Calculated properties

DFT-r2SCAN gives Ba2LaCu2TlO7 (space group Pmm2) (+1% uniaxial strain along [001], other dimensions held) a mean nearest-neighbour (NN) spacing of 2.176 Å, a distance from barium to the closest atom in its first coordination shell of 2.622 Å and a distance from Ba to its farthest first-shell neighbor of 2.950 Å.
r2SCAN+D3(BJ) predicts that AsO4P (space group Pnma, #62) (biaxially strained by -3% in the (100) plane, cell otherwise fixed) has a mean nearest-neighbour (NN) spacing of 1.570 Å, a distance from phosphorus to the closest atom in its first coordination shell of 1.479 Å and a distance from P to its farthest first-shell neighbor of 1.562 Å.
DFT (LDA) predicts that MoN6Nb5 (space group P-6m2, #187) (biaxially strained by -3% in the (0001) plane, cell otherwise fixed) has a mean nearest-neighbour (NN) spacing of 2.128 Å, a distance from nitrogen to the closest atom in its first coordination shell of 2.104 Å and a distance from N to its farthest first-shell neighbor of 2.156 Å.
DFT-PBE predicts that CdMnSe2 (space group R-3m, #166) (uniaxial strain ∥ [0001]: +1.5%, transverse dimensions constant) has a mean nearest-neighbour (NN) spacing of 2.774 Å, a distance from selenium to the closest atom in its first coordination shell of 2.737 Å and a distance from Se to its farthest first-shell neighbor of 2.884 Å.
DFT-PBE predicts that an atomically thin sheet of BiGeInSe4 has a mean nearest-neighbour (NN) spacing of 2.742 Å, a vertical height h between the lowest and highest atoms of 10.14 Å, a cell length a of 4.057 Å, a b lattice parameter of 7.118 Å and a mean bond length between the In site and its 3 nearest neighbours of 2.756 Å.
DFT-PBE predicts that O5TaV (space group Pmn21, #31) (biaxially strained by +1.6% in the (010) plane, cell otherwise fixed) has a mean nearest-neighbour (NN) spacing of 1.799 Å, a distance from oxygen to the closest atom in its first coordination shell of 1.601 Å and a distance from O to its farthest first-shell neighbor of 2.168 Å.
DFT-PBEsol predicts that KLaRu2O6 (space group P4/mmm) (-3% biaxial strain in the (100) plane, other dimensions held) has a mean nearest-neighbour (NN) spacing of 2.044 Å, a distance from potassium to the closest atom in its first coordination shell of 2.751 Å and a distance from K to its farthest first-shell neighbor of 2.847 Å.
DFT-r2SCAN predicts that rock-salt InAs (space group Fm-3m) (+1.6% biaxial strain in the (111) plane, other dimensions held) has a mean nearest-neighbour (NN) spacing of 2.874 Å, a distance from indium to the closest atom in its first coordination shell of 2.874 Å and a distance from In to its farthest first-shell neighbor of 2.874 Å.